First-principles data

| compound | symmetry | functional | remark | result |
|---|---|---|---|---|
| Mo2NiRh | Pmmn | r²SCAN | - | electrons per atom (filled shells, Mo 4d) 5.2; band centre from the Fermi level (filled shells, Mo 4d) -2.72 eV; electrons per atom (filled shells, Ni 3d) 8.7; band centre from the Fermi level (filled shells, Ni 3d) -2.20 eV; electrons per atom (filled shells, Rh 4d) 8.1; band centre from the Fermi level (filled shells, Rh 4d) -3.42 eV |
| rhombohedral U$_{3}$MgK$_{2}$O$_{11}$ | R$\bar{3}$c, no. 167 | r²SCAN | - | electrons per atom (filled shells, O 2p) 4.6; band centre from the valence band top (filled shells, O 2p) -2.41 eV |
| tetragonal Pd$_{4}$LaCaSi$_{4}$ | P4/mmm, no. 123 | r²SCAN | - | field gradient Vzz (Ca) -0.74 ×10²¹ V/m²; field gradient's asymmetry (Ca) 0.00; quadrupole coupling size (Ca) 0.730 MHz; highest NQR line (Ca) 0.156 MHz; field gradient Vzz (La) 0.91 ×10²¹ V/m²; field gradient's asymmetry (La) 0.00 |
| monoclinic DyTb$_{5}$N$_{6}$ | C2/m, no. 12 | r²SCAN | - | electron density of states mass 0.52 m_e; effective density of conduction states at 300 K 9.5e+18 per cm³; distance to the next conduction band 1.43 eV; hole mass 0.49 m_e; hole density of states mass 1.2 m_e; effective density of valence states at 300 K 3.2e+19 per cm³ |
| CoMn2FeN4 | I-4 | r²SCAN | - | magnetisation 0.14 T; spin polarisation at Fermi level -100 % |
| monoclinic ZrNp$_{2}$Tl$_{2}$Se$_{6}$ | C2/m, no. 12 | r2SCAN+rVV10 | - | magnetisation 0.28 T |
| monoclinic Ga$_{4}$Ru$_{2}$Sc$_{3}$ | C2/m, no. 12 | r²SCAN | - | calculated band gap 0.00 eV |
| MgNi2Ga | Fm-3m | r²SCAN | - | unscreened plasma energy of free electrons 6.69 eV; lowest plasmon 15.26 eV; plasmonic quality −ε1/ε2 at 633 nm 0.36; sunlight absorbed by an opaque piece 39 %; daylight through a 10 nm film 42 %; mean interband ε2 from 800 to 2500 nm 8.8 |
| hexagonal Co$_{3}$Ca$_{2}$O$_{8}$ | P6$_{3}$mc, no. 186 | r2SCAN+U | - | other spins edge below the valence band top 0.33 eV; other spins edge above the conduction band bottom 0.33 eV |
| rhombohedral Nb$_{3}$IrRb$_{2}$O$_{12}$ | R$\bar{3}$m, no. 166 | r²SCAN | - | states at the Fermi level 0.32 per eV per atom |
| triclinic Zn$_{7}$Ni$_{2}$Ba$_{2}$ | P$\bar{1}$, no. 2 | r²SCAN | - | electrons per atom (filled shells, Ba 5p) 6.0; band centre from the Fermi level (filled shells, Ba 5p) -13.97 eV; electrons per atom (filled shells, Ni 3d) 9.1; band centre from the Fermi level (filled shells, Ni 3d) -1.83 eV; electrons per atom (filled shells, Zn 3d) 10; band centre from the Fermi level (filled shells, Zn 3d) -7.44 eV |
| orthorhombic C$_{6}$H$_{4}$Cl$_{2}$CoN$_{2}$ | Pnma, no. 62 | HSE06 | - | calculated least direct gap 3.85 eV |
| Hf2N | Pnnm | r²SCAN | - | shear modulus 119 GPa; Young's modulus 298 GPa; Poisson ratio 0.25; density 13.4 g/cm³; hydrostatic bulk modulus 199 GPa; universal anisotropy index 0.57 |
| Na2Ag2ThTe4 | C2/m | r2SCAN+rVV10 shifted to the HSE06 gap | - | refractive index at 589 nm (at 45° from a) 3.24; refractive index at 589 nm (along b) 3.52; refractive index at 589 nm (at 20° from c) 3.71 |
| CrRu3Si2 | P4/mmm | r²SCAN | - | resistivity times mean free path along worst axis 42.5 ×10⁻¹⁶ Ω m² |
| cubic Pd$_{3}$ErS$_{4}$ | Pm$\bar{3}$n, no. 223 | r²SCAN | metallic, and in good metals electrons carry most of the heat | electronic thermal conductivity by Wiedemann Franz at 300 K 7.5 W/(m K); bulk over shear modulus 4.37; longitudinal sound speed 4.72 km/s; transverse sound speed 1.97 km/s; mean sound speed 2.23 km/s; Debye temperature 252 K; minimum lattice thermal conductivity 0.69 W/(m K) |